Ag5CuGe2 (Pm) by PBEsol → average distance from the Ge site to its 12 nearest neighbors 2.833 Å